Computed values

PbTi$_8$Si$_3$N$_4$ [R$\bar{3}$m]
functional: PBEsol
elastic constant C33: 312.2 GPa
elastic constant C44: 25.83 GPa
highest zone-centre vibration of the computed cell: 654.1 cm⁻¹
Poisson's ratio (Hill average): 0.381
longitudinal speed of sound in a polycrystal: 6.271 km/s
transverse speed of sound in a polycrystal: 2.746 km/s